## Co2Ru2GeSi (P4mm)
DFT (PBEsol) results
remark: without LO-TO splitting
highest phonon wavenumber at q = 0 (without LO–TO splitting): 392 cm^-1

## akimotoite (MgSiO3) (R-3), -1.5% biaxial strain in the (11-20) plane
rigid-ion Morse (force field) results
energy difference ΔE with respect to the unstrained lattice: 4.289 meV/atom
half-trace of the in-plane stress tensor (compression negative): -5.156 GPa

## MgZrBi (P4/nmm)
PET-OMat-S (machine-learned potential) results
elastic constant C44: 12.66 GPa
Poisson's ratio (Voigt–Reuss–Hill average): 0.367
polycrystalline longitudinal sound velocity: 3.580 km s⁻¹
polycrystalline shear wave velocity: 1.643 km s⁻¹
ΘD (elastic): 188.3 K

## TiIr2Ga (I4/mmm)
PET-OMat-S (machine-learned potential) results
lowest q = 0 optical phonon frequency ν_opt (minus sign if imaginary): 106.2 cm^-1